Calculations on Ca-Hf co-doped wurtzite AlN with 8.33% Ca and 8.33% Hf on the cation sites ((0001) film at -1% biaxial strain, one quasi-random Al40Ca4Hf4N48 cell, lowest unconstrained path found for polarization reversal in 48 formula units) with LDA (remark: not checked against measurements) yield a ferroelectric switching energy barrier of 75.8 meV per formula unit.
With GGA-PBEsol, we obtain for wurtzite AlN with Mg on 25% of the cation sites and Sn on 25% of the cation sites (stress-free, one quasi-random Al24Mg12Sn12N48 cell, uniform polarization reversal through the layered hexagonal structure) (remark: not checked against measurements) a ferroelectric switching energy barrier of 182.1 meV per formula unit, a relative energy of the reversed state (initial state = 0, dopants not redistributed) of 1.2 meV per formula unit and a spontaneous polarisation along c, taken as half the switched charge of 120.8 μC cm⁻².
With LDA, we obtain for Ga-La co-doped wurtzite AlN with 4.17% Ga and 4.17% La on the cation sites (stress-free, one quasi-random Al44Ga2La2N48 cell, uniform polarization reversal through the layered hexagonal structure) (remark: not checked against measurements) a ferroelectric switching energy barrier of 236.0 meV per formula unit, a relative energy of the reversed state (initial state = 0, dopants not redistributed) of 1.1 meV per formula unit and a spontaneous polarisation along c, taken as half the switched charge of 132.5 μC cm⁻².
Calculations on Be-Sn co-doped wurtzite GaN with 8.33% Be and 8.33% Sn on the cation sites (stress-free, one quasi-random Ga40Be4Sn4N48 cell, uniform polarization reversal through the layered hexagonal structure) with LDA (remark: not checked against measurements) yield a ferroelectric switching energy barrier of 426.2 meV per formula unit, a relative energy of the reversed state (initial state = 0, dopants not redistributed) of 0.0 meV per formula unit and a spontaneous polarisation along c, taken as half the switched charge of 136.1 μC cm⁻².
Calculations on B-Lu co-doped wurtzite AlN with 16.7% B and 16.7% Lu on the cation sites (stress-free, one quasi-random Al32B8Lu8N48 cell, lowest unconstrained path found for polarization reversal in 48 formula units) with r²SCAN (remark: not checked against measurements) yield a ferroelectric switching energy barrier of 30.1 meV per formula unit.
With LDA, we obtain for HfO2:(Y,H) in the polar Pca2₁ phase, 3.12% cation-site Y and 1.56% anion-site H (stress-free, one quasi-random Hf31YO63H cell, uniform polarization reversal with oxygen crossing the cation planes, through Pbcm) (remark: not checked against measurements) a ferroelectric switching energy barrier of 162.7 meV per formula unit, a relative energy of the reversed state (initial state = 0, dopants not redistributed) of -0.1 meV per formula unit and a spontaneous polarisation along c, taken as half the switched charge of 66.9 μC cm⁻².
With LDA, we obtain for ferroelectric orthorhombic ZrO2 (space group Pca21) with 3.12% of the anion sites occupied by Se (stress-free, Zr32O62Se2 cell, lowest unconstrained path found for polarization reversal in 32 formula units) (remark: not checked against measurements) a ferroelectric switching energy barrier of 24.1 meV per formula unit.
Calculations on Ca-Si co-doped wurtzite Al0.67Sc0.33N with 2.08% Ca and 2.08% Si on the cation sites (stress-free, one quasi-random Al30Sc16SiCaN48 cell, uniform polarization reversal through the layered hexagonal structure) with LDA (remark: not checked against measurements) yield a ferroelectric switching energy barrier of 57.5 meV per formula unit, a relative energy of the reversed state (initial state = 0, dopants not redistributed) of 10.1 meV per formula unit and a spontaneous polarisation along c, taken as half the switched charge of 108.9 μC cm⁻².
With HSE06 on r2SCAN+rVV10 geometries, we obtain for polar orthorhombic (Pca21) ZrO2 with N on 3.12% of the anion sites and Cl on 3.12% of the anion sites (stress-free, Zr32O60N2Cl2 cell, lowest unconstrained path found for polarization reversal in 32 formula units) (remark: not checked against measurements) a ferroelectric switching energy barrier of 54.2 meV per formula unit.
With HSE06 on r2SCAN+rVV10 geometries, we obtain for Li-Nb co-doped wurtzite GaN with 16.7% Li and 16.7% Nb on the cation sites (stress-free, one quasi-random Ga32Li8Nb8N48 cell, lowest unconstrained path found for polarization reversal in 48 formula units) (remark: not checked against measurements) a ferroelectric switching energy barrier of 51.6 meV per formula unit.
With HSE06 on r2SCAN+rVV10 geometries, we obtain for Ga-Gd co-doped wurtzite AlN with 16.7% Ga and 16.7% Gd on the cation sites (stress-free, one quasi-random Al32Ga8Gd8N48 cell, lowest unconstrained path found for polarization reversal in 48 formula units) (remark: not checked against measurements) a ferroelectric switching energy barrier of 63.0 meV per formula unit.
With r²SCAN, we obtain for Hf0.5Zr0.5O2 in the polar orthorhombic Pca2_1 structure with La replacing 6.25% of the cations and O vacancies on 1.56% (compensating) and 1.56% (uncompensated) of the O sites (stress-free, one quasi-random Hf15Zr15La2O62 cell, uniform polarization reversal with the polar and spacer layers swapping roles) (remark: not checked against measurements) a ferroelectric switching energy barrier of 59.1 meV per formula unit, a relative energy of the reversed state (initial state = 0, dopants not redistributed) of 31.2 meV per formula unit and a spontaneous polarisation along c, taken as half the switched charge of 44.5 μC cm⁻².
With r²SCAN, we obtain for polar o-ZrO2 co-doped on the cation sublattice with Sr (3.12%) and Mo (3.12%) (stress-free, one quasi-random Zr30SrMoO64 cell, lowest unconstrained path found for polarization reversal in 32 formula units) (remark: not checked against measurements) a ferroelectric switching energy barrier of 11.5 meV per formula unit.
Calculations on polar o-Hf0.5Zr0.5O2 co-doped on the cation sublattice with Mg (6.25%) and W (6.25%) (stress-free, one quasi-random Hf14Zr14Mg2W2O64 cell, uniform polarization reversal with oxygen crossing the cation planes, through Pbcm) with HSE06 on r2SCAN+rVV10 geometries (remark: not checked against measurements) yield a ferroelectric switching energy barrier of 163.2 meV per formula unit.
Calculations on wurtzite AlN with Ca on 6.25% of the cation sites and compensating vacancies on 2.08% of the N sites (stress-free, one quasi-random Al45Ca3N47 cell, uniform polarization reversal through the layered hexagonal structure) with HSE06 on r2SCAN+rVV10 geometries (remark: not checked against measurements) yield a ferroelectric switching energy barrier of 186.5 meV per formula unit.
Calculations on polar orthorhombic Hf0.5Zr0.5O2 (space group 29) with cation-site Gd at 12.5% and compensating O vacancies on 3.12% of the O sublattice ((001) film at -2% biaxial strain, one quasi-random Hf14Zr14Gd4O62 cell, uniform polarization reversal with oxygen crossing the cation planes, through Pbcm) with r2SCAN+rVV10 (remark: not checked against measurements) yield a ferroelectric switching energy barrier of 176.0 meV per formula unit, a relative energy of the reversed state (initial state = 0, dopants not redistributed) of 27.4 meV per formula unit and a spontaneous polarisation along c, taken as half the switched charge of 70.4 μC cm⁻².
Calculations on polar orthorhombic (Pca21) HfO2 with N on 3.12% of the anion sites and compensating vacancies on 1.56% of the O sites ((111) film at 0% biaxial strain, Hf32O61N2 cell, uniform polarization reversal with the polar and spacer layers swapping roles) with r2SCAN+rVV10 (remark: not checked against measurements; another path to the same state is lower) yield a ferroelectric switching energy barrier of 110.3 meV per formula unit.
With LDA, we obtain for polar o-Hf0.5Zr0.5O2 co-doped on the cation sublattice with Mg (3.12%) and Ta (6.25%) (stress-free, one quasi-random Zr15Hf14Ta2MgO64 cell, uniform polarization reversal with oxygen crossing the cation planes, through Pbcm) (remark: not checked against measurements) a ferroelectric switching energy barrier of 144.4 meV per formula unit, a relative energy of the reversed state (initial state = 0, dopants not redistributed) of -1.0 meV per formula unit and a spontaneous polarisation along c, taken as half the switched charge of 67.3 μC cm⁻².
With HSE06 on r2SCAN+rVV10 geometries, we obtain for wurtzite AlN with P on 8.33% of the anion sites (stress-free, Al48P4N44 cell, lowest unconstrained path found for polarization reversal in 48 formula units) (remark: not checked against measurements) a ferroelectric switching energy barrier of 83.4 meV per formula unit.
With r²SCAN, we obtain for wurtzite Al0.75Sc0.25N with O on 6.25% of the anion sites and compensating vacancies on 2.08% of the cation sites ((0001) film at 0% biaxial strain, one quasi-random Al35Sc12N45O3 cell, lowest unconstrained path found for polarization reversal in 48 formula units) (remark: not checked against measurements) a ferroelectric switching energy barrier of 70.0 meV per formula unit.
With GGA-PBEsol, we obtain for polar o-ZrO2 co-doped on the cation sublattice with Mg (6.25%) and Nb (12.5%) (stress-free, one quasi-random Zr26Nb4Mg2O64 cell, uniform polarization reversal through the tetragonal structure) (remark: not checked against measurements) a ferroelectric switching energy barrier of 33.0 meV per formula unit, a relative energy of the reversed state (initial state = 0, dopants not redistributed) of -6.7 meV per formula unit and a spontaneous polarisation along c, taken as half the switched charge of 53.3 μC cm⁻².
Calculations on polar orthorhombic Hf0.5Zr0.5O2 (space group 29) with cation-site Sr at 3.12% and compensating O vacancies on 1.56% of the O sublattice ((001) film at 0% biaxial strain, one quasi-random Zr16Hf15SrO63 cell, lowest unconstrained path found for polarization reversal in 32 formula units) with r²SCAN (remark: not checked against measurements) yield a ferroelectric switching energy barrier of 35.5 meV per formula unit.
With LDA, we obtain for polar orthorhombic Hf0.5Zr0.5O2 (space group 29) with cation-site Ba at 3.12% and compensating O vacancies on 1.56% of the O sublattice ((001) film at 0% biaxial strain, one quasi-random Zr16Hf15BaO63 cell, uniform polarization reversal through the tetragonal structure) (remark: not checked against measurements; the tetragonal structure is no minimum here, so the path may pass by others) a ferroelectric switching energy barrier of 64.1 meV per formula unit, a relative energy of the reversed state (initial state = 0, dopants not redistributed) of 46.8 meV per formula unit and a spontaneous polarisation along c, taken as half the switched charge of 49.5 μC cm⁻².
Calculations on polar orthorhombic (Pca21) Hf0.75Zr0.25O2 with Ba on 3.12% of the cation sites and compensating vacancies on 1.56% of the O sites (stress-free, one quasi-random Hf23Zr8BaO63 cell, lowest unconstrained path found for polarization reversal in 32 formula units) with GGA-PBEsol (remark: not checked against measurements; may be too low) yield a ferroelectric switching energy barrier of 51.1 meV per formula unit.
With LDA, we obtain for polar o-ZrO2 co-doped on the cation sublattice with Sr (6.25%) and W (6.25%) (stress-free, one quasi-random Zr28Sr2W2O64 cell, uniform polarization reversal with oxygen crossing the cation planes, through Pbcm) (remark: not checked against measurements) a ferroelectric switching energy barrier of 114.3 meV per formula unit, a relative energy of the reversed state (initial state = 0, dopants not redistributed) of 0.1 meV per formula unit and a spontaneous polarisation along c, taken as half the switched charge of 67.2 μC cm⁻².
Calculations on Zn-Zr co-doped wurtzite GaN with 16.7% Zn and 16.7% Zr on the cation sites ((0001) film at -2% biaxial strain, one quasi-random Ga32Zn8Zr8N48 cell, uniform polarization reversal through the layered hexagonal structure) with r²SCAN (remark: not checked against measurements) yield a ferroelectric switching energy barrier of 449.3 meV per formula unit, a relative energy of the reversed state (initial state = 0, dopants not redistributed) of -3.8 meV per formula unit and a spontaneous polarisation along c, taken as half the switched charge of 130.6 μC cm⁻².
Calculations on polar orthorhombic Hf0.5Zr0.5O2 (space group 29) with cation-site Zn at 3.12% and compensating O vacancies on 1.56% of the O sublattice ((001) film at -2% biaxial strain, one quasi-random Zr16Hf15ZnO63 cell, uniform polarization reversal through the tetragonal structure) with LDA (remark: not checked against measurements) yield a ferroelectric switching energy barrier of 42.2 meV per formula unit, a relative energy of the reversed state (initial state = 0, dopants not redistributed) of 12.0 meV per formula unit and a spontaneous polarisation along c, taken as half the switched charge of 57.0 μC cm⁻².
With r2SCAN+rVV10, we obtain for wurtzite ZnO doped with 25% Ca on the cation sites ((0001) film at -1% biaxial strain, one quasi-random Zn36Ca12O48 cell, uniform polarization reversal through the layered hexagonal structure) (remark: not checked against measurements) a ferroelectric switching energy barrier of 169.7 meV per formula unit, a relative energy of the reversed state (initial state = 0, dopants not redistributed) of 5.6 meV per formula unit and a spontaneous polarisation along c, taken as half the switched charge of 75.3 μC cm⁻².
With GGA-PBEsol, we obtain for cerium-doped HfO2 in the polar Pca2_1 phase, Ce on 12.5% of cation sites ((001) film at -2% biaxial strain, one quasi-random Hf28Ce4O64 cell, uniform polarization reversal through the tetragonal structure) (remark: not checked against measurements) a ferroelectric switching energy barrier of 52.1 meV per formula unit, a relative energy of the reversed state (initial state = 0, dopants not redistributed) of 5.1 meV per formula unit and a spontaneous polarisation along c, taken as half the switched charge of 53.7 μC cm⁻².
Calculations on Zn-Hf co-doped wurtzite GaN with 16.7% Zn and 16.7% Hf on the cation sites ((0001) film at -2% biaxial strain, one quasi-random Ga32Zn8Hf8N48 cell, uniform polarization reversal through the layered hexagonal structure) with r²SCAN (remark: not checked against measurements) yield a ferroelectric switching energy barrier of 463.4 meV per formula unit, a relative energy of the reversed state (initial state = 0, dopants not redistributed) of -3.6 meV per formula unit and a spontaneous polarisation along c, taken as half the switched charge of 132.1 μC cm⁻².
With LDA, we obtain for polar orthorhombic (Pca21) Hf0.5Zr0.5O2 with Mg on 6.25% of the cation sites and compensating vacancies on 3.12% of the O sites ((001) film at -2% biaxial strain, one quasi-random Hf15Zr15Mg2O62 cell, uniform polarization reversal with oxygen crossing the cation planes, through Pbcm) (remark: not checked against measurements) a ferroelectric switching energy barrier of 140.4 meV per formula unit, a relative energy of the reversed state (initial state = 0, dopants not redistributed) of 18.7 meV per formula unit and a spontaneous polarisation along c, taken as half the switched charge of 71.4 μC cm⁻².
Calculations on polar o-ZrO2 co-doped on the cation sublattice with Y (6.25%) and W (3.12%) (stress-free, one quasi-random Zr29Y2WO64 cell, uniform polarization reversal with the polar and spacer layers swapping roles) with LDA (remark: not checked against measurements) yield a ferroelectric switching energy barrier of 29.9 meV per formula unit, a relative energy of the reversed state (initial state = 0, dopants not redistributed) of 0.2 meV per formula unit and a spontaneous polarisation along c, taken as half the switched charge of 55.7 μC cm⁻².